Simulation summary

## Cu3Au-type NbIr3, sodium at the iridium position, 1/24 substitution
r2SCAN results
a-axis lattice constant: 3.908 angstrom
average bond length at the dopant site (12 nearest neighbors): 2.802 angstrom
lattice volume change on a per-atom basis: 0.633 %